Ag2 Hf1 Zr1, (110) slab, ~7 Å thick; mBEEF; density of states N(E) averaged over approximately E_F ± 0.2 eV: 0.795 states/eV per atom
Al6 Ir1 Rh1 (C2/m); DFT-LDA; density of states N(E) averaged over approximately E_F ± 0.4 eV: 0.224 states/eV per atom